DFT results

stannic fluoride in Ccce, No. 68 by r2SCAN+rVV10 -> average net Bader charge per Sn atom 2.86 e, average net Bader charge per F atom -0.71 e
Ag₂HfAs₂O₆ in C2/m, No. 12 by r²SCAN -> average net Bader charge per Ag atom 0.39 e, average net Bader charge per Hf atom 2.80 e, average net Bader charge per As atom 1.99 e, average net Bader charge per O atom -1.26 e
pyrochlore erbium dititanate by r²SCAN -> average net Bader charge per Er atom 2.24 e, average net Bader charge per Ti atom 2.39 e, average net Bader charge per O atom -1.32 e
MgFe₄Al₈ in I4/mmm, No. 139 by r²SCAN -> average net Bader charge per Mg atom 1.63 e, average net Bader charge per Fe atom -2.23 e, average net Bader charge per Al atom 0.91 e
RbInI₃ in P1̄, No. 2 by r2SCAN+rVV10 -> average net Bader charge per Rb atom 0.84 e, average net Bader charge per In atom 0.81 e, average net Bader charge per I atom -0.55 e
TlCoUS3 in Cmcm by r²SCAN -> average net Bader charge per Tl atom 0.67 e, average net Bader charge per Co atom 0.62 e, average net Bader charge per U atom 2.00 e, average net Bader charge per S atom -1.10 e
ZrNb₂AlB₈ in P6/mmm, No. 191 by r²SCAN -> average net Bader charge per Zr atom 1.56 e, average net Bader charge per Nb atom 1.39 e, average net Bader charge per Al atom 2.33 e, average net Bader charge per B atom -0.83 e
Sr₂Pd₄Sn₃Sb in P4̄m2, No. 115 by r²SCAN -> average net Bader charge per Sr atom 1.44 e, average net Bader charge per Pd atom -0.83 e, average net Bader charge per Sn atom 0.19 e, average net Bader charge per Sb atom -0.13 e
Zr₅Ni₄P₄ in I4/m, No. 87 by r²SCAN -> average net Bader charge per Zr atom 1.27 e, average net Bader charge per Ni atom -0.13 e, average net Bader charge per P atom -1.46 e
Ti₃AuAl₂ in Cmmm, No. 65 by r²SCAN -> average net Bader charge per Ti atom 0.98 e, average net Bader charge per Au atom -2.57 e, average net Bader charge per Al atom -0.19 e
Ba₆CuAg in P3̄1c, No. 163 by r²SCAN -> average net Bader charge per Ba atom 0.59 e, average net Bader charge per Cu atom -1.78 e, average net Bader charge per Ag atom -1.75 e
BaTlInAs2 in C2/m by r2SCAN+rVV10 -> average net Bader charge per Ba atom 1.35 e, average net Bader charge per Tl atom 0.13 e, average net Bader charge per In atom 0.73 e, average net Bader charge per As atom -1.11 e
MgPdAgAu in F-43m by r²SCAN -> average net Bader charge per Mg atom 1.62 e, average net Bader charge per Pd atom -0.66 e, average net Bader charge per Ag atom -0.01 e, average net Bader charge per Au atom -0.95 e
Cm2SeF4 in R-3m by r²SCAN -> average Bader charge of Cm 2.21 e, average net Bader charge per Se atom -1.24 e, average net Bader charge per F atom -0.80 e
PdGeF₆ in P3̄1c, No. 163 by r²SCAN -> average net Bader charge per Pd atom 1.43 e, average net Bader charge per Ge atom 2.81 e, average net Bader charge per F atom -0.71 e
Nb₂Rh₂GaSb in I4̄2d, No. 122 by r²SCAN -> average net Bader charge per Nb atom 1.34 e, average net Bader charge per Rh atom -1.32 e, average net Bader charge per Ga atom 0.08 e, average net Bader charge per Sb atom -0.12 e
Na2UNbO6 in P4mm by r2SCAN+U -> average net Bader charge per Na atom 0.90 e, average net Bader charge per U atom 2.85 e, average net Bader charge per Nb atom 2.84 e, average net Bader charge per O atom -1.25 e
NbPd₁₅Zn₄ in P4/mmm, No. 123 by r²SCAN -> average net Bader charge per Nb atom 1.56 e, average net Bader charge per Pd atom -0.25 e, average net Bader charge per Zn atom 0.56 e
Hf₄Mn₃Ni in P2/m, No. 10 by r²SCAN -> average net Bader charge per Hf atom 0.94 e, average net Bader charge per Mn atom -0.78 e, average net Bader charge per Ni atom -1.43 e
Pd₅CuAu₆ in Cmmm, No. 65 by r²SCAN -> average net Bader charge per Pd atom 0.09 e, average net Bader charge per Cu atom 0.45 e, average net Bader charge per Au atom -0.15 e
Ti₅AuAl₂ in I4/mmm, No. 139 by r²SCAN -> average net Bader charge per Ti atom 0.82 e, average net Bader charge per Au atom -2.37 e, average net Bader charge per Al atom -0.86 e
RbPaCl5 in C2/c by r2SCAN+rVV10 -> average net Bader charge per Rb atom 0.89 e, average net Bader charge per Pa atom 2.48 e, average net Bader charge per Cl atom -0.67 e
CoIr₂ in Immm, No. 71 by r²SCAN -> average net Bader charge per Co atom 0.46 e, average net Bader charge per Ir atom -0.23 e
Sr₃InGa₃ in C2/m, No. 12 by r²SCAN -> average net Bader charge per Sr atom 1.30 e, average net Bader charge per In atom -0.59 e, average net Bader charge per Ga atom -1.10 e
Hf₅Fe₄Rh in P4/mmm, No. 123 by r²SCAN -> average net Bader charge per Hf atom 1.33 e, average net Bader charge per Fe atom -1.27 e, average net Bader charge per Rh atom -1.56 e
CaHfSb2 in R3m by r2SCAN+rVV10 -> average net Bader charge per Ca atom 1.39 e, average net Bader charge per Hf atom 1.62 e, average net Bader charge per Sb atom -1.51 e
VW₃Mo₆ in P2₁/m, No. 11 by r²SCAN -> average net Bader charge per V atom 0.75 e, average net Bader charge per W atom -0.12 e, average net Bader charge per Mo atom -0.07 e
LiGaP₂Se₆ in P3̄1c, No. 163 by r2SCAN+rVV10 -> average net Bader charge per Li atom 0.89 e, average net Bader charge per Ga atom 1.10 e, average net Bader charge per P atom 0.40 e, average net Bader charge per Se atom -0.47 e
Pd₈Cu₂Si in C2/m, No. 12 by r²SCAN -> average net Bader charge per Pd atom -0.23 e, average net Bader charge per Cu atom 0.26 e, average net Bader charge per Si atom 1.28 e
Sr₄YTe₅ in I4/m, No. 87 by r2SCAN+rVV10 -> average net Bader charge per Sr atom 1.44 e, average net Bader charge per Y atom 1.79 e, average net Bader charge per Te atom -1.51 e
YPd₁₂Bi₃ in P4/mmm, No. 123 by r²SCAN -> average net Bader charge per Y atom 1.75 e, average net Bader charge per Pd atom -0.31 e, average net Bader charge per Bi atom 0.66 e
C16H10Fe2N2O5S in P-1 by r2SCAN+rVV10 -> average net Bader charge per N atom -1.31 e, average net Bader charge per H atom 0.09 e, average net Bader charge per Fe atom 0.87 e, average net Bader charge per C atom 0.40 e, average net Bader charge per O atom -1.22 e, average net Bader charge per S atom -0.29 e